A neutral arsenic-site vacancy (V$_\text{As}$) in Ba$_{2}$MnZn$_{2}$As$_{2}$O$_{2}$ (I4/mmm) (36-atom host supercell) was studied in LDA, where its mean density of states in a window of roughly ±0.4 eV centred on E$_{F}$ equals 0.237 states/eV per atom, its total magnetic moment per cell equals 17.61 μB and its largest local spin magnetic moment μ$_{spin}$ equals 4.143 μB.

Within optB88-vdW, a neutral tantalum-site vacancy (V$_\text{Ta}$) (8-fold site) in Ta$_{8}$W (I4/mmm) (27-atom host supercell) is found to have a mean density of states in a window of roughly ±0.4 eV centred on E$_{F}$ of 1.187 states/eV per atom.

A neutral scandium-site vacancy (V$_\text{Sc}$) in Sc$_{3}$ZnO (Pm$\bar{3}$m) (40-atom host supercell) was studied in HSE12s, where its mean density of states in a window of roughly ±0.4 eV centred on E$_{F}$ equals 0.366 states/eV per atom.

Within HSE06, neutral calcium on the gallium site (Ca$_\text{Ga}$) (4-fold site) in CaAuZnGa$_{2}$ (Imm2) (25-atom host supercell) is found to have a mean density of states in a window of roughly ±0.4 eV centred on E$_{F}$ of 0.334 states/eV per atom.

Within HSE06, Sc$_{4}$Cu$_{4}$Al$_{4}$In$_{3}$Sn (Immm) is found to have a mean density of states in a window of roughly ±0.4 eV centred on E$_{F}$ of 0.412 states/eV per atom and an energy relative to the composition-weighted average of ScCuAlSn and ScCuAlIn in their Pmmm forms of -3.769 meV/atom.

Within rVV10, a neutral Hf vacancy (next to 6 Te) in HfZrSe2Te2 (P3m1) (48-atom cell) (remark: doubtful: the cell, or its vacuum, may be too small for this result) is found to have a mean density of states in a window of roughly ±0.4 eV centred on E$_{F}$ of 0.312 states/eV per atom.

Within r2SCAN, substitutional copper on the magnesium site (Cu$_\text{Mg}$) in Ca$_{2}$MgNi$_{2}$ (C2/m) (site fraction 1/7) is found to have a mean density of states in a window of roughly ±0.4 eV centred on E$_{F}$ of 0.497 states/eV per atom.

InAg$_{8}$Te$_{6}$ (P1) (well-separated dopants) was studied in r2SCAN, where its mean density of states in a window of roughly ±0.4 eV centred on E$_{F}$ equals 0.342 states/eV per atom.

Within r2SCAN+SOC, substitutional lithium on the palladium site (Li$_\text{Pd}$) (next to 3 In and 9 Pd) in Pd$_{2}$CuIn (P3m1) (Li doping level: 25%) is found to have a mean density of states in a window of roughly ±0.4 eV centred on E$_{F}$ of 0.435 states/eV per atom.

Sn substituting for In (next to 3 Ag, 12 Cu and 1 In) in AgCu8In3 (P3m1) (1 in 9) was studied in HISS, where its mean density of states in a window of roughly ±0.4 eV centred on E$_{F}$ equals 0.218 states/eV per atom.

Within SOGGA, substitutional aluminum on the gallium site (Al$_\text{Ga}$) (10-fold site) in Mg$_{6}$Ga$_{5}$N (R$\bar{3}$c) (site fraction 1/10) is found to have a mean density of states in a window of roughly ±0.4 eV centred on E$_{F}$ of 0.282 states/eV per atom.

Cd substituting for Ti in TiPd2 (I4/mmm) (11.1% Cd) was studied in LDA, where its mean density of states in a window of roughly ±0.4 eV centred on E$_{F}$ equals 0.650 states/eV per atom.

Substitutional zirconium on the copper site (Zr$_\text{Cu}$) in distrontium cuprate (Immm) (site fraction 1/5) was studied in TM, where its mean density of states in a window of roughly ±0.4 eV centred on E$_{F}$ equals 0.247 states/eV per atom.

Within SOGGA, InAu7Ge2 (I4/mmm) is found to have a mean density of states in a window of roughly ±0.4 eV centred on E$_{F}$ of 0.357 states/eV per atom.

Neutral rhodium on the nickel site (Rh$_\text{Ni}$) in Ir$_{2}$RhCo$_{4}$Ni (P4/mmm) (32-atom host supercell) was studied in r2SCAN, where its mean density of states in a window of roughly ±0.4 eV centred on E$_{F}$ equals 0.963 states/eV per atom, its DOS spin polarization near E$_{F}$ equals -41.75 %, its total magnetic moment per cell equals 46.41 μB and its largest local spin magnetic moment μ$_{spin}$ equals 2.170 μB.

A neutral Au-on-Sn antisite (site 4 of 4) in Au3Cu5Sn8 (P-3m1) (48-atom cell) was studied in PBEsol, where its mean density of states in a window of roughly ±0.4 eV centred on E$_{F}$ equals 0.342 states/eV per atom.